With PBEsol, we obtain for ordered Hg0.25Zn0.75Se0.25Te0.75 (Amm2) a ΔE_f of -0.3 eV/atom.
With HSE06, we obtain for RuCo3Al4 (P4/mmm) (remark: doubtful: it includes the strain energy of another functional's geometry) a ΔE_f of -0.6 eV/atom.
Calculations on Ba2IrHgN (P4/mmm) with HSE06 yield a ΔE_f of -0.5 eV/atom.
Calculations on CdGePAs (I212121) with PBEsol yield a ΔE_f of -0.1 eV/atom.
With r²SCAN, we obtain for ordered Sr2Si0.5Ge0.5O4 (Cmmm) a ΔE_f of -2.9 eV/atom.
With PBEsol, we obtain for FeCo2In (P4/mmm) a ΔE_f of 0.1 eV/atom.
Calculations on GaGeS3 (P-31m) with r2SCAN+D3(BJ) yield a ΔE_f of -0.5 eV/atom.
Calculations on CsMg2Pb2As3 (Pmmm) with PBEsol yield a ΔE_f of -0.3 eV/atom.
With r²SCAN, we obtain for MoSn3S6Se2 (C2/m) a ΔE_f of -0.4 eV/atom.
Calculations on ZrIrSn (P-62m) with HSE06 yield a ΔE_f of -0.9 eV/atom.
Calculations on ScTaS4 (P2/m) with LDA yield a ΔE_f of -1.5 eV/atom.
Calculations on YC (Fm-3m) with optB88-vdW yield a ΔE_f of -0.2 eV/atom.
With SOGGA, we obtain for FePt4Ni4 (I4/mmm) (remark: doubtful: it includes the strain energy of another functional's geometry) a ΔE_f of -0.1 eV/atom.
Calculations on Zr3TaSi2 (P-3m1) with PBEsol yield a ΔE_f of -0.6 eV/atom.
With HSE06, we obtain for Hg2ZnSb2 (P3m1) a ΔE_f of 0.1 eV/atom.
Calculations on K2TiWN4 (I-4) with RPA@r2SCAN yield a ΔE_f of -0.8 eV/atom.
With LDA, we obtain for Sc3Al3WO12 (R3) (remark: doubtful: it includes the strain energy of another functional's geometry) a ΔE_f of -3.5 eV/atom.
Calculations on MgBe3SeTe3 (R3m) with SG4 yield a ΔE_f of -0.5 eV/atom.
Calculations on Li3UO4 (I4/mmm) with PBEsol yield a ΔE_f of -2.6 eV/atom.
Calculations on Si2H8NO2P (P2_1/c) with rVV10 yield a ΔE_f of -0.5 eV/atom.
Calculations on Cr4NiGaS8 (F-43m) with MACE-MPA-0 (machine-learned potential) yield a ΔE_f of -0.7 eV/atom.
With PBEsol+D3(BJ), we obtain for SbAl7As8 (Pmm2) (remark: doubtful: it includes the strain energy of another functional's geometry) a ΔE_f of -0.2 eV/atom.
Calculations on LaLuAl2O6 (P-3m1) with HSE06 yield a ΔE_f of -3.3 eV/atom.
With MACE-MPA-0 (machine-learned potential), we obtain for SiZrGe2O8 (P-42m) a ΔE_f of -2.3 eV/atom.